Computed values

When L12 AgPd3 is calculated with DFT (LDA), the mean density of states in a window of roughly ±0.2 eV centred on EF is 1.066 states/eV per atom. When Al3As2InN2 (P3m1, No. 156) (at 5 GPa) is calculated with DFT-r2SCAN, the mean density of states in a window of roughly ±0.2 eV centred on EF is 0.053 states/eV per atom. We ran DFT-HSE06 on AlCHf2 (R3m, No. 160) and found that its mean density of states in a window of roughly ±0.2 eV centred on EF is 0.203 states/eV per atom and its average Fermi velocity is 7.039 10⁵ m/s. We ran WC on MoTaW (Amm2, No. 38) and found that its mean density of states in a window of roughly ±0.2 eV centred on EF is 0.471 states/eV per atom. When Au2CrO2 (P-3m1) (+0.5% biaxial strain in the (0001) plane) is calculated with r2SCAN+rVV10 (remark: doubtful), the mean density of states in a window of roughly ±0.2 eV centred on EF is 0.359 states/eV per atom. When NiTa (P4/mmm, No. 123) is calculated with MS0, the mean density of states in a window of roughly ±0.2 eV centred on EF is 0.902 states/eV per atom and the average Fermi velocity is 4.497 10⁵ m/s. We ran DFT-r2SCAN on AsPdSr (P6_3/mmc, No. 194) and found that its mean density of states in a window of roughly ±0.2 eV centred on EF is 0.644 states/eV per atom. When MnN2Sn (I-42d, No. 122) (cell parameters taken from ZnSnN2) is calculated with DFT-r2SCAN, the mean density of states in a window of roughly ±0.2 eV centred on EF is 0.075 states/eV per atom, the electron spin polarization in an energy window around EF is 79.54 % and the largest on-site spin moment is 4.087 Bohr magnetons. When N2Sc2Ti (R-3m, No. 166) is calculated with DFT-HSE06, the mean density of states in a window of roughly ±0.2 eV centred on EF is 0.323 states/eV per atom. When Ag7Ir (Fm-3m, No. 225) ((001) plane strained biaxially by +3%) is calculated with DFT-r2SCAN, the mean density of states in a window of roughly ±0.2 eV centred on EF is 0.356 states/eV per atom, the strain-induced change in total energy is 7.639 meV per atom and the ⟨σ∥⟩ (tension positive) is 2.136 GPa. We ran rMS-RPBEl on CaY2Ru (P4/mmm) and found that its mean density of states in a window of roughly ±0.2 eV centred on EF is 0.679 states/eV per atom. We ran r2SCAN-L on gamma-FeSi2 ((111) plane strained biaxially by +0.5%) and found that its mean density of states in a window of roughly ±0.2 eV centred on EF is 0.888 states/eV per atom, its average Fermi velocity is 4.008 10⁵ m/s, its strain-induced change in total energy is 0.349 meV per atom and its ⟨σ∥⟩ (tension positive) is 0.975 GPa. When C4GeMoW2 (P3m1, No. 156) is calculated with DFT-r2SCAN, the mean density of states in a window of roughly ±0.2 eV centred on EF is 0.490 states/eV per atom. When La3N2 (R-3m, No. 166) is calculated with rVV10, the mean density of states in a window of roughly ±0.2 eV centred on EF is 0.759 states/eV per atom, the GH is 11.96 GPa, the modulus of elasticity (Hill average) is 33.47 GPa, the C11 is 113.9 GPa, the C12 is 46.94 GPa and the C13 is 22.47 GPa. When ZrW2Mo5 (I4/mmm) (on the lattice of TaW2Mo5) is calculated with DFT-r2SCAN, the mean density of states in a window of roughly ±0.2 eV centred on EF is 0.500 states/eV per atom. We ran MS0 on AgLaMg2 (F-43m, No. 216) and found that its mean density of states in a window of roughly ±0.2 eV centred on EF is 0.506 states/eV per atom and its average Fermi velocity is 3.582 10⁵ m/s. We ran r2SCAN+SOC on HfPbSi2CGe3 (Cm) and found that its mean density of states in a window of roughly ±0.2 eV centred on EF is 0.107 states/eV per atom. We ran r2SCAN+D3(BJ)-ATM on NSc2 (I4_1/amd, No. 141) and found that its mean density of states in a window of roughly ±0.2 eV centred on EF is 0.926 states/eV per atom. We ran WC on B1 CZr ((110) plane strained biaxially by -1.5%) and found that its mean density of states in a window of roughly ±0.2 eV centred on EF is 0.153 states/eV per atom and its average Fermi velocity is 5.407 10⁵ m/s. When Ni2PtSi4 (R-3m, No. 166) (at 3 GPa) is calculated with DFT (LDA), the mean density of states in a window of roughly ±0.2 eV centred on EF is 0.267 states/eV per atom. When PtPb2 (Fm-3m) is calculated with optB86b-vdW, the mean density of states in a window of roughly ±0.2 eV centred on EF is 0.514 states/eV per atom and the average Fermi velocity is 8.666 10⁵ m/s. We ran WC on Mo4TaW3 (Pmmm, No. 47) and found that its mean density of states in a window of roughly ±0.2 eV centred on EF is 0.534 states/eV per atom. When Ni2PdTl (P4/mmm, No. 123) is calculated with DFT-r2SCAN, the mean density of states in a window of roughly ±0.2 eV centred on EF is 0.781 states/eV per atom, the average Fermi velocity is 2.780 10⁵ m/s, the electron spin polarization in an energy window around EF is -67.99 % and the largest on-site spin moment is 0.471 Bohr magnetons. When Pt5Zn (Cmmm, No. 65) is calculated with DFT (LDA), the mean density of states in a window of roughly ±0.2 eV centred on EF is 0.855 states/eV per atom. We ran DFT-r2SCAN on MnRh2Ga (Fm-3m) (+0.75% uniaxial strain along [001]) and found that its mean density of states in a window of roughly ±0.2 eV centred on EF is 0.585 states/eV per atom, its average Fermi velocity is 3.203 10⁵ m/s, its electron spin polarization in an energy window around EF is 61.93 %, its largest on-site spin moment is 3.856 Bohr magnetons, its strain-induced change in total energy is 0.417 meV per atom and its σ (uniaxial, tension positive) is 1.333 GPa. We ran N12-SX on SiTi5 (R32, No. 155) and found that its mean density of states in a window of roughly ±0.2 eV centred on EF is 0.454 states/eV per atom. We ran DFT-r2SCAN on InMg2Nb (P4/mmm, No. 123) and found that its mean density of states in a window of roughly ±0.2 eV centred on EF is 0.358 states/eV per atom, its average Fermi velocity is 4.565 10⁵ m/s, its direction-averaged Drude plasma frequency is 3.754 eV, its basal-plane Drude plasma energy ħω_p is 3.849 eV, its Drude ħω_p (c-axis component) is 3.556 eV and its bulk resistivity × MFP, directional mean is 21.57 10⁻¹⁶ Ω m². When CoLa2NiRh2 (C2/m, No. 12) ([010] axis strained uniaxially by +1.6%) is calculated with DFT-PBEsol, the mean density of states in a window of roughly ±0.2 eV centred on EF is 0.786 states/eV per atom, the strain-induced change in total energy is 1.611 meV per atom and the σ (uniaxial, tension positive) is 1.878 GPa. When AuCa4Cu (I422, No. 97) ((001) plane strained biaxially by +2%) is calculated with DFT-r2SCAN, the mean density of states in a window of roughly ±0.2 eV centred on EF is 0.696 states/eV per atom, the strain-induced change in total energy is 4.979 meV per atom and the ⟨σ∥⟩ (tension positive) is 1.274 GPa. We ran DFT (LDA) on Ga2In2PSb3 (R3m, No. 160) and found that its mean density of states in a window of roughly ±0.2 eV centred on EF is 0.035 states/eV per atom. When Mo3N4W (P3m1, No. 156) is calculated with MS0, the mean density of states in a window of roughly ±0.2 eV centred on EF is 0.643 states/eV per atom. When Ta3Rh5 (Cmmm) (+0.8% biaxial strain in the (001) plane) is calculated with DFT-r2SCAN, the mean density of states in a window of roughly ±0.2 eV centred on EF is 0.709 states/eV per atom, the strain-induced change in total energy is 1.613 meV per atom and the ⟨σ∥⟩ (tension positive) is 2.142 GPa.